Calculated properties

Within DFT-r2SCAN, orthorhombic O5PbTi2 (Pmmn) is found to have a ΔEf of -2.80 eV atom⁻¹.

tetragonal As3KNi3OY (P4/nmm) was studied in DFT-PBEsol, where its ΔEf equals -1.06 eV atom⁻¹.